First-principles data

| Crystal | Case | Functional | Remark | Work function of the bare surface [eV] |
|---|---|---|---|---|
| adsorbate-free Cu(111) surface | ordered monolayer of the thiol C12H10S (R-SH → RS* + ½ H2, R = biphenyl-4-yl), 5.21 molecules/nm², 2 per cell | r²SCAN+rVV10 on rev-vdW-DF2 geometries | not checked against measurements | 4.97 |